Calculated properties

Task: estimate the r²SCAN result for tetragonal spinel CuMn₂O₄.
Answer: D_calc 5.50 g/cc, E_compound − E_competing phases 23 meV/atom, cohesive energy of the solid 4.81 eV atom⁻¹ and D(EF) 0.47 per eV per atom
In experiments on CuMn2O4 (Fd-3m), the density is 5270 kg/m³.

Task: estimate the r²SCAN result for ScCuGe (F-43m) (no spin).
Answer: D_calc 5.82 g/cc, cohesive energy of the solid 4.57 eV atom⁻¹ and D(EF) 0.10 per eV per atom

Q: What does r2SCAN+U give for rhombohedral Cs₂F₆MgMn (R-3m)?
A: The D_calc is 4.63 g/cc and the E_compound − E_competing phases is 4 meV/atom.

Task: estimate the r2SCAN+rVV10 result for ZrVCrTl (F-43m).
Answer: D_calc 9.06 g/cc, E_compound − E_competing phases 51 meV/atom and cohesive energy of the solid 4.30 eV atom⁻¹